Calculated properties

crystal  symmetry  case  functional  remark  b-axis lattice thermal conductivity κl at room temperature from Boltzmann transport theory in r2SCAN+U, with one element assigned a different mass [W/(m K)]  phonon thermal conductivity in the c direction at room temperature from the BTE with r2SCAN+U force constants and an artificial mass for one element [W/(m K)]
rhombohedral MgCo2MnO6  R3, No. 146  temperature: 300, mass of: Co, mass: 27.0  Boltzmann equation in r2SCAN+U, with Co's mass set to 27  without scattering by spins  31.99  38.16
langbeinite-type Cs2Ni2Mo3O12  -  temperature: 300, mass of: Cs, mass: 23.0  Boltzmann equation in r2SCAN+U, with Cs's mass set to 23  without scattering by spins  1.03  1.03